Computed values

Experiment gives Cs2ZnCl4 (Pnma) a density of 3.329 g/cm³ (pycnometry). When caesium tetrachlorozincate (Cs2ZnCl4) in P2_1/m, no. 11 is calculated with r2SCAN+rVV10, the ρ is 3.48 g/cm^3, the E_compound − E_competing phases is 11 meV/atom and the crystal binding energy relative to isolated atoms is 3.24 eV atom⁻¹.